Simulation summary

## Zn3Al24O40 (Cm)
HSE06 hybrid DFT results
maximum absolute local magnetic moment on O (atomic-sphere integration): 0.69 μ_B